| Compound | System | Functional | Remark | Quadrupole interaction constant C_Q of the ⁷¹Ga nucleus [MHz] |
|---|---|---|---|---|
| a-GaZnO (Ga:Zn = 5:1) | Ga atom (bonded to 5 O at 1.89 to 1.97 Å), defect-free, melt-quenched sample 3 | HSE06 on r2SCAN geometries | such values missed their lab check; a learned potential made the glass | 18.2 |